Calculated properties

1. wurtzite AlN, P_Al defect, charge -3, spin 1/2, about C1 symmetry, nucleus: N with 4 Al at 1.85 to 1.94 Å, 3.07 Å from the atom with the most spin: HSE06 hybrid DFT (remark: this charge is never the stable one) ¹⁴N isotropic hyperfine coupling constant 15.8 MHz, b(¹⁴N) in A∥ = a + 2b 1.89 MHz, quadrupolar coupling constant C_Q for nitrogen-14 -0.26 MHz, nuclear quadrupole coupling asymmetry η 0.31, local spin population from Voronoi analysis 0.043 electrons, s-projected spin magnetization within the atom's PAW sphere 0.005 electrons
2. Mg-doped layered hexagonal ZnO (16.7% of cation sites, layers held flat), film constrained in plane to the (0001) net of the wurtzite phase, equibiaxial strain -1%, alloy modeled by one Zn40Mg8O48 SQS: HSE06 on r2SCAN+rVV10 geometries (remark: not checked against measurements) valence band offset (this phase's VBM minus the wurtzite film's, aligned on the anions) 0.10 eV, ΔE_c (conduction-band edge minus that of the wurtzite film, anion-referenced) 0.47 eV
3. tetragonal ZrO2 (P42/nmc), epitaxially strained to the (001) plane of the polar phase at 0% biaxial strain, in its own lowest-energy orientation: DFT (PBEsol) (remark: not checked against measurements) computed VBM–CBM gap 4.08 eV
4. low-density amorphous InGaZnO4 (5.53 g/cm³), O atom (bonded to 1 In, 1 Ga and 1 Zn; 2.85 Å from the defect) at an O vacancy holding one H (charge +1; as H on metal; the missing O was bonded to 1 In and 2 Ga; nearest metals Ga at 1.7 Å, In at 2.2 Å, Ga at 2.5 Å, Zn at 3.0 Å and Ga at 3.5 Å): r2SCAN meta-GGA (remark: not checked against measurements; a learned potential made the glass; without the cell's charged background, about 0.2 eV higher per unit of positive charge; with the core hole its sign may differ) initial-state O 1s core-level binding energy shift relative to the O average in the defect-free film -0.26 eV, defect-induced initial-state shift in the O 1s binding energy of the same atom 0.04 eV